Calculated properties

Within transition-state theory on rev-vdW-DF2//r2SCAN+rVV10, the reaction O-H* + AlMe3 → O-AlMe2* + CH4 (AlMe3 = trimethylaluminium) on amorphous SiO2 with 4.1 OH per nm² (1.45 nm² cell, gas at 10 Pa) (remark: this method missed its lab check on sticking probabilities; one patch of a glass that a learned potential made; the slab has a lower form) is found to have an Arrhenius Ea of the reaction from the adsorbed state at 250 °C of 0.07 eV, a log10 of the surface reaction rate constant relative to the adsorbed state, k in s⁻¹, T = 250 °C of 12.2, a log10 of the back-reaction rate constant in s⁻¹ at 250 °C of -5.1 and a log10 of the reaction probability at 250 °C of 0.0.
The reaction [C6H6N]* + HfCp2Me2 → Me* + [C6H6N]Hf(C5H5)2Me (HfCp2Me2 = bis(cyclopentadienyl)dimethylhafnium) at a full inhibitor layer of aniline (bound by aniline + OH* → C6H6N* + H2O; 4.2 per nm²) on amorphous HfO₂ surface bearing 6.7 OH groups per nm² (10 Pa gas pressure, 1.19 nm² cell) was studied in transition-state theory on ωB97M-V//r2SCAN+rVV10 (remark: not checked against measurements; one patch of a glass that a learned potential made; with estimated vibrations), where its Arrhenius Ea of the reaction from the adsorbed state at 250 °C equals 2.00 eV, its log10 of the surface reaction rate constant relative to the adsorbed state, k in s⁻¹, T = 250 °C equals -8.0, its log10 of the back-reaction rate constant in s⁻¹ at 250 °C equals -5.1, its Arrhenius activation energy for product desorption into the gas phase at 250 °C equals 1.06 eV, its log10[k_des(product) (s⁻¹)] at 250 °C equals 9.5 and its log10 of the reaction probability at 250 °C equals -19.1.
Within transition-state theory on r2SCAN+rVV10, the reaction N-H* + Ru(C6H6)(chd) → N-Ru(C6H6)(chd·H)* (Ru(C6H6)(chd) = (benzene)(1,3-cyclohexadiene)ruthenium) at a full inhibitor layer of acetic acid (bound by AcOH + NH2* → C2H3O2* + NH3; 4.3 per nm²), less one molecule per cell, on amorphous Si3N4 with 4.3 NH2 and 4.3 NH per nm² (1.16 nm² cell, gas at 10 Pa) (remark: not checked against measurements; a spectator ligand has slipped on or left its metal; its edge-sharing tetrahedra may be unusually reactive; one patch of a glass that a learned potential made; the slab has a lower form; with estimated vibrations) is found to have an Arrhenius Ea of the reaction from the adsorbed state at 250 °C of 1.96 eV, a log10 of the first-order pre-exponential factor for reaction of the adsorbed species in s⁻¹ at 250 °C of 13.3, a log10 of the surface reaction rate constant relative to the adsorbed state, k in s⁻¹, T = 250 °C of -5.7, a log10 of the back-reaction rate constant in s⁻¹ at 250 °C of 6.7 and a log10 of the site-normalised forward rate (s⁻¹) at 250 °C, reverse step neglected of -12.1.
The reaction HfI4 → HfI3* + I* at a full inhibitor layer of acetic acid (bound by AcOH → C2H3O2* + ½ H2; 7.6 per nm²) on bare Ru(0001) (1.57 nm² cell, gas at 10 Pa) was studied in transition-state theory on r2SCAN+rVV10 (remark: not checked against measurements; from a constrained structure, not a true saddle; the inhibitors move aside, over an unknown barrier; the top may be a constrained point on the way into the layer; with estimated vibrations), where its Arrhenius Ea of the reaction from the adsorbed state at 250 °C equals 1.01 eV, its log10 of the first-order pre-exponential factor for reaction of the adsorbed species in s⁻¹ at 250 °C equals 13.0, its log10 of the surface reaction rate constant relative to the adsorbed state, k in s⁻¹, T = 250 °C equals 3.3, its log10 of the back-reaction rate constant in s⁻¹ at 250 °C equals -4.1 and its log10 of the reaction probability at 250 °C equals -10.9.
Within transition-state theory on HSE06-D3(BJ)//r2SCAN+rVV10, the reaction OH* + nPrCOOH → C4H7O2* + H2O (nPrCOOH = butanoic acid) on amorphous Al₂O₃ surface bearing 7.2 OH groups per nm² (10 Pa gas pressure, 1.11 nm² cell) (remark: r2SCAN+rVV10 missed its lab check on sticking probabilities; one patch of a glass that a learned potential made; the slab has a lower form; with estimated vibrations) is found to have an Arrhenius Ea of the reaction from the adsorbed state at 250 °C of 0.52 eV, a log10 of the surface reaction rate constant relative to the adsorbed state, k in s⁻¹, T = 250 °C of 7.8, a log10 of the back-reaction rate constant in s⁻¹ at 250 °C of 11.8 and a log10 of the reaction probability at 250 °C of 0.0.